Computed values

PBEsol run on RuVO4 [Cmmm], (100) surface, 6.5 Å film finished: mean nearest-neighbour (NN) spacing = 1.853 Å, vertical distance between the film's topmost and bottommost nuclei = 5.822 Å, shortest interatomic distance d_min = 1.773 Å
PBEsol run on PtNi6 [C2/m], (100) surface, 5.0 Å film finished: mean nearest-neighbour (NN) spacing = 2.408 Å, vertical distance between the film's topmost and bottommost nuclei = 4.235 Å, shortest interatomic distance d_min = 2.378 Å